Within r2SCAN meta-GGA, MgIn<sub>5</sub>Sn<sub>4</sub> (space group P4/mmm, #123) is found to have a ΔE<sub>f</sub> of 0.09 eV/atom.
Ra4SrBr10 (space group I4/m) was studied in r2SCAN+rVV10, where its ΔE<sub>f</sub> equals -2.46 eV/atom.
CaPdSi<sub>3</sub> (space group I4mm, #107) was studied in r2SCAN meta-GGA, where its ΔE<sub>f</sub> equals -0.52 eV/atom.
PuNi<sub>3</sub> (space group R-3m, #166) was studied in r2SCAN meta-GGA, where its ΔE<sub>f</sub> equals -0.25 eV/atom.
Rb<sub>3</sub>IrO<sub>2</sub> (space group Pnnm, #58) was studied in r2SCAN+rVV10, where its ΔE<sub>f</sub> equals -1.00 eV/atom.
Cs<sub>3</sub>(AsF<sub>6</sub>)F (space group P4/mbm, #127) was studied in r2SCAN meta-GGA, where its ΔE<sub>f</sub> equals -2.66 eV/atom.
SrPb<sub>5</sub>Se<sub>6</sub> (space group C2/m, #12) was studied in r2SCAN+rVV10, where its ΔE<sub>f</sub> equals -0.95 eV/atom.
ScMgSn (space group Pnma, #62) was studied in r2SCAN meta-GGA, where its ΔE<sub>f</sub> equals -0.48 eV/atom.
GdMn<sub>2</sub>Ge<sub>2</sub> (space group I4/mmm, #139) was studied in r2SCAN meta-GGA, where its ΔE<sub>f</sub> equals -0.58 eV/atom.
Within r2SCAN meta-GGA, La<sub>2</sub>Rh<sub>5</sub>Ga<sub>2</sub>Sn (space group P4/mbm, #127) is found to have a ΔE<sub>f</sub> of -0.79 eV/atom.
Within r2SCAN+U, Fr<sub>2</sub>VOF<sub>4</sub>·H<sub>2</sub>O (space group C2/c, #15) is found to have a ΔE<sub>f</sub> of -2.48 eV/atom.
RhIrCuGa (space group F-43m, #216) was studied in r2SCAN meta-GGA, where its ΔE<sub>f</sub> equals -0.29 eV/atom.
CuCd<sub>2</sub>(PO<sub>4</sub>)<sub>2</sub> (space group P-1, #2) was studied in r2SCAN+U, where its ΔE<sub>f</sub> equals -2.03 eV/atom.
W<sub>5</sub>RuIr<sub>4</sub> (space group P4/mmm, #123) was studied in r2SCAN meta-GGA, where its ΔE<sub>f</sub> equals -0.22 eV/atom.
Within r2SCAN meta-GGA, YNi2Zn2 (space group I4/mmm) is found to have a ΔE<sub>f</sub> of -0.35 eV/atom.
LiHgPu<sub>2</sub>O<sub>8</sub> (space group Cmmm, #65) was studied in r2SCAN+U, where its ΔE<sub>f</sub> equals -2.05 eV/atom.